Calculated properties

GaN(0001) with an overlayer of Al$_{2}$O$_{3}$, Al atom (bonded to 4 O at 1.66 to 1.92 Å; 2.3 Å from the defect's centre; 4.2 Å into the amorphous Al2O3 from the interface at the N face (000-1) of GaN) at interstitial H (charge +1; 2.1 Å into the amorphous Al2O3 from the interface at the N face (000-1) of GaN) in a stack / PBEsol ΔSCF on HSE06 geometries (remark: atoms' shifts narrowly missed their lab check; one small model of the interface; the glass has partly ordered; includes a wider rearrangement of the stack; the frozen core made Al's shifts 12% off in test molecules) / change in the same atom's Al 2p binding energy on introducing the defect: 0.48 eV / initial-state part of the defect-induced Al 2p BE shift (same atom, with vs. without the defect): 0.41 eV / core-hole screening contribution to the Al 2p shift with respect to the same atom in the absence of the defect: 0.07 eV
BHOC(CH$_{3}$)(CHC(CH$_{3}$)(O))* → BOC(CH$_{3}$)(CHC(CH$_{3}$)(O))* + H* on Rh(100) / RPBE//rev-vdW-DF2 (remark: not checked against measurements; a bond is so stretched that an adsorbate may be little more than its pieces) / ΔE of reaction with adsorbates at infinite separation: -0.92 eV
(101) surface of α-cristobalite SiO$_{2}$ with 4.9 Q³ silanols per nm², reaction Ta-O-H* + ZnEt2 → Ta-O-ZnEt* + C2H6 (next cycle's ligand exchange; following O-H* + TaCl5 → O-TaCl4* + HCl and then O-TaCl4* + H2O → O-TaCl3(OH)* + HCl and then O-TaCl3(OH)* + H2O → O-TaCl2(OH)2* + HCl and then O-TaCl2(OH)2* + H2O → O-TaCl(OH)3* + HCl and then O-TaCl(OH)3* + H2O → O-Ta(OH)4* + HCl; the grafted Ta is bonded to one O and one OH of the surface), periodic cell with a 1.63 nm² cross section / HSE06-D3(BJ)//r2SCAN+rVV10 (remark: r2SCAN+rVV10 missed its lab check on barriers) / E(TS) − E(adsorbed reactants): 0.29 eV / energy of the activated complex with the isolated reactants taken as zero: -0.47 eV / reverse energy barrier starting from an intermediate: 1.33 eV / overall barrier E$_{b}$ (biggest climb from any state to a downstream state, up to and including desorption): 0.29 eV
a-Al$_{2}$O$_{3}$ with F (reconstructed), one impact of a neutral 15 eV Ar atom, 0° incidence, aimed 0.1 Å from the midpoint of the widest opening between the uppermost atoms, line of flight 0.39 Å from an Al atom lying 1.4 Å beneath the top and 1.55 Å from an O atom lying 0.9 Å beneath the top, T$_{slab}$ = 0 K / r2SCAN molecular dynamics (remark: one trajectory, not a mean; a learned potential made the glass) / maximum F recoil energy in the slab: 0.15 eV
Ge(111), with one H on each top Ge atom, etch step (*Ge)2GeF2 + HF(g) + HF(g) → (*Ge)GeF3 + *GeH + HF(g) (HF breaking the Ge-Ge back bond, with a second HF as the proton's relay; once the site has reacted with 1 HF), 1.25 nm² cell / rev-vdW-DF2//r2SCAN+rVV10 (remark: not checked against measurements) / pre-reaction coadsorption energy of the two molecules (negative values indicate binding): -0.90 eV / net energy change from isolated reactants to isolated products: 0.01 eV / reaction energy ΔE$_{r}$ (free reactants to adsorbed products, desorption excluded): -0.30 eV / desorption energy of the gas-phase product: 0.31 eV
interstitial Y in amorphous TiO$_{2}$, E$_{F}$ = (E$_{VBM}$ + E$_{CBM}$)/2 / r2SCAN (remark: not checked against measurements; a learned potential made the glass) / stable charge state q: 3 e
extra Na atom at an interstitial site near the amorphous Al$_{2}$O$_{3}$/amorphous InGaZnO$_{4}$ interface, 1.6 Å into the amorphous InGaZnO4 from interface 1, bonded to 4 O at charge +1 / HSE06 (remark: one site in one model; shallow levels aren't counted) / only stable charge state within the gap of amorphous InGaZnO$_{4}$: 1 e
(110) face of bare molybdenum, ordered monolayer of the alcohol C4H10O (R-OH → RO* + ½ H2, R = butyl) / r2SCAN+rVV10 on rev-vdW-DF2 geometries (remark: not checked against measurements; a small difference, which magnifies errors) / ΔE per added molecule (3.58 → 4.09 molecules/nm², ΔE < 0 favorable): -1.7 eV / ΔE per added molecule (4.09 → 4.77 molecules/nm², ΔE < 0 favorable): -1.5 eV
B at the Σ7 (111) twist grain boundary in fcc Cu, substituting on the most compressed Cu site, one solute atom per 1.16 nm² / r2SCAN (remark: this method missed its lab check) / segregation energy from interstitial solution in bulk copper (negative when the solute is bound): 0.11 eV
the reaction Ir(hfac)(CO)2* + H* → Ir(CO)2* + Hhfac* on Ir(211), Hhfac: hexafluoroacetylacetone (enol), hfac: hexafluoroacetylacetonate / RPBE//rev-vdW-DF2 (remark: the path may rise further; only an estimate, as no saddle converged) / transition-state energy relative to the separately adsorbed reactants: 1.22 eV
2H-phase MoS$_{2}$ (P63/mmc) with 6.25% substitution of F for S (dopant density 2.3×10²¹ cm⁻³), bulk vdW solid, neutral dopant array, undoped-host lattice parameters from r2SCAN+rVV10, site point group m, SOC off / r2SCAN on r2SCAN+rVV10 geometries (remark: not checked against measurements; another form is close in energy, and other methods may prefer it) / doping-induced conduction band edge shift ΔE$_{c}$ for the lowest split level (majority spin): -0.983 eV / lowest majority-spin CBM sublevel spectral weight: 7 % / ΔE on doping (2nd-lowest sublevel of the split CB edge, majority spin): -0.217 eV / spectral weight of level 2 (second-lowest in energy) of the split conduction band edge, majority spin: 24 % / shift upon doping of the third-lowest split CB-edge level, spin-majority: -0.024 eV / percentage spectral weight of the third-lowest split CBM level, majority-spin channel: 17 %
β-Si$_{3}$N$_{4}$, $\mathrm{Mg_{Si}}$–$\mathrm{Si_{N}}$ complex, N site with Si coordination number 3 and average bond distance 1.74 Å, supercell moment 1 μB for charge +2, 0 μB for charge +1, metastable atomic arrangement for charge +1 / r2SCAN (remark: it has rearranged away from the named sites; a lower electronic state was found; such values missed their lab check) / emission FWHM at 0 K for electron capture in charge state +2: 0.45 eV / emission FWHM at 0 K for hole capture in charge state +1: 0.53 eV